Formula & Symmetry & Functional & Remark & Volume [Å³/atom] \\
\hline
NbTaZnSr$_3$O$_9$ & P3m1, trigonal & HSE06 hybrid DFT & - & 13 \\
thallium astatide (TlAt) & Fm$\bar{3}$m, cubic & PET-MAD-S 1.6 (machine-learned potential) & - & 47 \\
PtPd$_3$Ge$_2$ & C2/c, monoclinic & DFT (PBEsol) & doubtful: it relaxed to a cell whose proportions differ from the given one's by over 8% & 15 \\
Sn$_6$Ni$_4$Y & I$\bar{4}$2m, tetragonal & r2SCAN meta-GGA & - & 19 \\